Formula, System, Method, Remark, Result
Al at the fcc Ir Σ5 (310)[001] symmetric tilt GB, 0.94 nm² per solute atom, GGA-PBEsol, the same calculation in r2SCAN missed its lab check, min E_seg vs. substitutional solute in bulk Ir (E_seg < 0: segregation favored) -0.23 eV
F at the Ir(111)/TiN(111) coincidence interface with N-terminated TiN, "preferred interstitial site, one solute in every 1.02 nm², 16:13 surface cells coincident, 13.9° twist, TiN lattice strained by 0.8% and 0.8%", r²SCAN, "not checked against measurements; an idealized interface, with no sites tried inside the TiN", "dopant or impurity segregation energy, bulk Ir substitutional site as zero (negative if trapped) -3.36 eV"